DFT results

According to r²SCAN-D4/SMD//B3LYP-D4, the aqueous cleavage of the Si-O bond of Si(SiH3)3-OH (a cluster model of silicon) by water (3 further explicit waters, in pure water, associative path) (remark: this method missed its lab check) has a Gibbs energy barrier at 25 °C (largest rise from the reactants or any minimum reached first) of 90.4 kJ/mol and a log10 of the Eyring rate per bond in s⁻¹ (25 °C, in pure water) of -3.0.

According to ωB97M-V/SMD//B3LYP-D4, the aqueous oxidation of the Si-Si bond of SiH(NH2)2-SiH3 (a cluster model of silicon-rich nitride) by peracetic acid (3 further explicit waters, etchant at 1 mol/L, multistep oxidation) (remark: this method missed its lab check) has a Gibbs energy barrier at 25 °C (largest rise from the reactants or any minimum reached first) of 32.8 kJ/mol, a log10 of the Eyring rate per bond in s⁻¹ (25 °C, 1 mol/L of etchant) of 7.1 and a log10 of the second-order Eyring rate constant per bond in L mol⁻¹ s⁻¹ (25 °C, dilute limit) of 7.1.

According to ωB97M-V/SMD//B3LYP-D4, the cleavage of the Si–N bond of the silicon nitride cluster model SiF3-N(SiH3)2 by H3PO4 in aqueous solution (2 further explicit waters, etchant at 1 mol/L, an alternative to the lowest path found, associative path) (remark: this method missed its lab check; ωB97M-V's Si-N barriers are far below those from measured etch rates) has a Gibbs energy barrier at 25 °C (largest rise from the reactants or any minimum reached first) of 42.2 kJ/mol.

At the PBE0-D3(BJ)/SMD//B3LYP-D4 level, the aqueous reaction of OH⁻ and N(CH3)4⁺ with SiH(OH)2-NHSiH3 (a model cluster for Si3N4) that breaks the Si–N bond (3 further explicit waters, etchant at 1 mol/L, its parts already together, associative path) (remark: this method missed its lab check; ωB97M-V's Si-N barriers are far below those from measured etch rates) shows a Gibbs energy barrier at 25 °C (largest rise from the reactants or any minimum reached first) of 58.8 kJ/mol and a log10 of the Eyring rate per bond in s⁻¹ (25 °C, 1 mol/L of preassociated etchant) of 2.5.